Simulation summary

We ran r²SCAN on an O atom (bonded to 2 In and 1 Ga; 3.58 Å from the defect) at interstitial H (charge -1; as a hydroxyl; nearest metals In at 2.6 Å, In at 2.8 Å, In at 2.8 Å, In at 2.9 Å and Ga at 3.0 Å) in a-In-Ga-O (cation ratio In:Ga = 3:1) (remark: such values missed their lab check; a learned potential made the glass; the structure isn't a minimum in HSE06; it may ionize in a larger cell; metals trap two of the electrons, and in HSE06 such forms are almost never as stable as charge +1; includes a lasting rearrangement of the glass) and found that its C_Q(¹⁷O) is 5.37 MHz and its quadrupolar asymmetry is 0.59.